Calculated properties

| formula | space group | case | theory | theoretical direct gap E_g^dir [eV] | measured |
|---|---|---|---|---|---|
| cadmium indium sulfide | Fd3̄m | on the r2SCAN structure | LAK | 2.39 | smallest direct gap 2.62 eV (300 K, absorption) |
| gahnite (zinc aluminate) | - | - | PBEsol | 3.98 | - |